Computed values

HSE06 on r2SCAN geometries gives cleavage on the (211) plane of MgO in Fm-3m (cut between atomic planes 0.86 Å apart, with Mg and O outermost on both sides) (remark: not checked against measurements) a Griffith work of fracture after relaxation in a 1×1 in-plane cell (both fracture surfaces together) of 6.02 J/m2.